DFT-r2SCAN run on TiRuRhAl(110) slab [F-43m, no. 216], t_film = 6.4 Å finished: work function φ = 4.49 eV
LDA+SOC run on Mo2RuAl5 [P4/mmm, no. 123] finished: density of states within about 0.4 eV of the Fermi energy = 0.739 states/eV per atom